Simulation summary

compound	symmetry	method	transverse speed of sound in a polycrystal [km/s]	elastic Debye temperature [K]
Pd2NbHf5	I4/mmm	DFT (PBEsol)	1.943	244.1
NbAu	Cmme	DFT (PBEsol)	1.621	212.1